Calculated properties

Task: estimate the PBE+D3(BJ) result for aluminum selenide (space group P-3m1) (+2.4% uniaxial strain along [1-100]) (remark: doubtful: the gap is so narrow that the bands may be inverted).
Answer: conduction-band effective mass 0.27 m₀

Task: estimate the DFT (PBEsol) result for CuLiNa6S4 (space group C2/m).
Answer: conduction-band effective mass 0.35 m₀

Task: estimate the DFT-LDA result for HgZn4S5 (space group I-4m2).
Answer: conduction-band effective mass 0.13 m₀

Q: What does DFT (PBEsol) give for calcium sulfate (space group F-43m) (at 1 GPa)?
A: The conduction-band effective mass is 0.71 m₀.

Q: What does DFT (r2SCAN) give for CdBaAsF (space group P4/nmm) (+3% uniaxial strain along [001])?
A: The conduction-band effective mass is 0.26 m₀.

Task: estimate the DFT (r2SCAN) result for ZrHfPb2O6 (space group I4mm) (-2% biaxial strain in the (110) plane).
Answer: conduction-band effective mass 0.31 m₀

Q: What does DFT (PBE) give for AlB5P6 (space group Cm) (+1.6% uniaxial strain along [100], other dimensions held) (remark: doubtful)?
A: The conduction-band effective mass is 0.34 m₀.

Task: estimate the rev-vdW-DF2 result for ordered W0.5Mo0.5Se2 (space group P-6m2) (+1% biaxial strain in the (0001) plane).
Answer: conduction-band effective mass 0.56 m₀